DFT results

Ti3RuPt2Fe3Al3 in Imm2, No. 44 was studied in r²SCAN (remark: doubtful), where its energy of mixing from TiRuFeAl and TiPtFeAl in the F-43m structure equals -31.41 meV/atom, its Poisson's ratio (Hill average) equals 0.248, its longitudinal speed of sound in a polycrystal equals 6.025 km/s, its transverse speed of sound in a polycrystal equals 3.487 km/s and its elastic Debye temperature equals 484.4 K.